Calculations on MnRu2Al5 in #139 with PET-OMat-S (machine-learned potential) yield a formation energy from the elements of -0.52 eV atom⁻¹.
With r2SCAN+rVV10, we obtain for Pt2PdIn4 in #166 a formation energy from the elements of -0.51 eV atom⁻¹.
In the lab, Pd3Si (Pnma) shows a formation enthalpy of -252.3 kJ/mol, or -0.65373 eV/atom. Calculations on Pd3Si in #82 with optPBE-vdW (remark: doubtful: it includes the strain energy of another functional's geometry) yield a formation energy from the elements of -0.50 eV atom⁻¹.
Calculations on Ir5InAl4 in #123 with r2SCAN+SOC (remark: doubtful: it includes the strain energy of another functional's geometry) yield a formation energy from the elements of -0.84 eV atom⁻¹.